[r2SCAN+rVV10] short-circuited capacitor of orthorhombic Pca2_1 Hf0.5Zr0.5O2(001) with NbN(001) electrodes, 8 cation planes thick, ordered alloy, rock-salt NbN strained to fit the film, abrupt single-domain model, polarization counted from cubic fluorite, at the interface that the polarization points away from (remark: not checked against measurements; the electrode is strained by up to 6.6%; the film became distorted at an interface; the film reconstructed here): number of contacts per unit area between film Hf and electrode Nb atoms = 15.1 per nm², shortest distance from a film hafnium atom to an electrode niobium atom = 3.30 angstrom, ⟨d⟩ of Hf(film)–Nb(electrode) contacts = 3.61 angstrom